Cu4TiTe4 (P-43m), neutral Cu vacancy, Cu-rich | DFT-r2SCAN | formation energy -0.22 eV
Al5Sb3Te3 (Pmm2), neutral Te vacancy, Te-rich | r2SCAN+rVV10 | formation energy 2.27 eV
Ba2CdAs2 (Cmc21), neutral Cd vacancy, Cd-rich | DFT-r2SCAN | formation energy 2.12 eV
K2NiAs2 (Cmcm), neutral Ni vacancy, Ni-rich | DFT-r2SCAN | formation energy 0.88 eV
ZrS$_3$ (zirconium trisulphide) (P2$_1$/m), neutral S vacancy (VS), S-rich regime | HSE06+D3 | formation energy 0.92 eV
RuTiBiO$_6$ (P312), neutral O vacancy (VO), O-rich regime | DFT-r2SCAN | formation energy 3.01 eV
AlEr$_2$Te (Cmcm), neutral Al vacancy (VAl), Al-rich regime | DFT-r2SCAN | formation energy 2.54 eV
Rh$_3$CaSi$_2$ (P6/mmm), neutral Rh vacancy (VRh), Rh-rich regime | DFT-r2SCAN | formation energy 2.06 eV